Calculated properties

We ran r2SCAN on a (101) thin film of AlY4Zn (t ≈ 10 Å, outermost Y atoms replaced with Sc) and found that its WF is 3.19 eV.

We ran HSEsol on the (100) surface of MgMnP (P4/nmm) (3.7 Å film) and found that its WF is 4.04 eV.